Simulation summary

With RPBE on rescaled r2SCAN geometries, we obtain for an extra H atom in amorphous W2N (in one cell, at the highest saddle of the easiest endless path, with nearby atoms W 1.88, W 1.91, W 2.01, W 2.36 Å away, without zero-point energy) (remark: not checked against measurements; the glass itself settled at a site, which makes this unsure; for H in metallic glasses such barriers are mostly above the measured ones; a learned potential made the glass) an activation energy of the diffusion coefficient of 0.74 eV.